Computed values

* monoclinic rubidium strontium neptunium sulfide Rb₂Sr₂NpS₆ (C2/m): hybrid DFT (HSE06) calculated band gap 1.7 eV
* rhombohedral LaMg₂CuAu₄ intermetallic (R3̄m): DFT (r2SCAN) magnitude of the Mg quadrupole coupling constant 6.39 MHz, frequency of the uppermost Mg NQR line 1.92 MHz, electric field gradient V_zz at Cu 0.98 ×10²¹ V/m², EFG asymmetry parameter η at the Cu site 0.00, magnitude of the Cu quadrupole coupling constant 5.21 MHz, frequency of the uppermost Cu NQR line 2.61 MHz
* orthorhombic LaRhAl intermetallic (Pbcm): DFT (r2SCAN) d_NN(Rh–Al) 2.59 Å, d_NN(La–Rh) 3.02 Å
* orthorhombic Y₆Au₅Ga intermetallic (Immm): DFT (r2SCAN) bulk modulus B 90 GPa
* rhombohedral rubidium sodium plutonium oxide Rb₄NaPu₃O₈ (R3̄m): DFT (r2SCAN) Fermi-level density of states g(E_F) in the presence of SOC 0.53 per eV per atom
* Tl2GeTe5 (P4/mbm): r2SCAN+rVV10 per-atom electron population of the occupied Te(5s) states 1.8, occupied Te 5s band center relative to the Fermi level -11.17 eV, per-atom electron population of the occupied Te(5p) states 4.1, occupied Te 5p band center relative to the Fermi level -2.75 eV
* rhombohedral strontium bismuth oxide SrBiO₃ (R3): DFT (r2SCAN) elastic stiffness C11 168 GPa, elastic stiffness C12 107 GPa, elastic stiffness C13 58.5 GPa, elastic stiffness C33 112 GPa, elastic stiffness C44 40.8 GPa, elastic stiffness C14 -0.7 GPa
* triclinic C₂₀H₂₂N₂O₁₀ (P1̄): hybrid DFT (HSE06) calculated band gap 3.1 eV